Simulation summary

## Ta2SiGe in Pmm2
PBE results
V/N: 17 Å^3/atom

## monoclinic Ti₄CoNiCu₂ in P2₁/m, superlattice, 2/2 stacking
EAM (force field) results
V/N: 15 Å^3/atom

## monoclinic Mg₃In₃Ge₂ in Pm
RPBE results
V/N: 24 Å^3/atom

## Al6SnAu in P4/mmm, 1 + 1 superlattice
r2SCAN results
V/N: 17 Å^3/atom

## tetragonal Zr₂NiPtGe₂ in P4̄m2, superlattice, 1/1 stacking
PET-OMat-S (machine-learned potential) results
V/N: 18 Å^3/atom

## NaLiTaNbO6 in R3, 2 + 2 superlattice
PBEsol results
V/N: 11 Å^3/atom

## tetragonal Ag₂CuAl in P4/mmm
LDA results
V/N: 14 Å^3/atom

## HfZrSn2S4Se4 in P3m1, 1 + 1 superlattice
rev-vdW-DF2 results
V/N: 25 Å^3/atom